a-InGaZnO4 (low density, 5.24 g/cc), O atom (bonded to 1 In, 1 Ga and 2 Zn at 1.85 to 2.11 Å), no defects, quench #1 by r2SCAN (remark: such values missed their lab check; a learned potential made the glass) => nuclear quadrupole coupling constant C_Q of ¹⁷O 3.03 MHz, electric field gradient asymmetry parameter 0.58